First-principles data

An interstitial nitrogen atom in InGaZnO4 (IGZO) (space group No. 10) (Ga and Zn ordered in rows, charge +2, spin 1/2, about Cs symmetry, nucleus: In with 6 O at 2.10 to 2.39 Å, 3.07 Å from the atom with the most spin, mean of 2 alike) was studied in hybrid DFT (HSE06) (remark: the sign means little, as η is near 1), where its quadrupole coupling eQVzz/h of ¹¹⁵In equals 196 MHz and its field-gradient asymmetry η equals 0.91. Within r²SCAN on HSE06 geometries, interstitial F next to interstitial F in bixbyite In2O3 (space group Ia-3) (charge -1, spin 1/2, about C1 symmetry, nucleus: In with 1 F at 2.16 Å and 6 O at 2.16 to 2.26 Å, 2.16 Å from the atom with the most spin) is found to have a quadrupole coupling eQVzz/h of ¹¹⁵In of -106 MHz and a net spin on the atom (in its Voronoi cell) of -0.005 electrons.